First-principles data

PBEsol on rescaled r2SCAN geometries predicts that a free-standing 1.17 nm thick (11-20) film of TaN (P-6m2) (8 atomic layers, 300 K, current along [1-100]) (remark: not checked against measurements; functionals differ widely on its moments) has a ballistic-limit G/W of 4.28 G₀/nm, a specific ballistic conductance G_b/A of 0.284 ×10¹⁵ S/m², a ratio of ballistic conductance per cross-sectional area to that of the bulk of 6.12, a conductivity normalised by its bulk value at the same constant τ of 3.49 and a majority-spin fraction of the ballistic conductance of 58 %.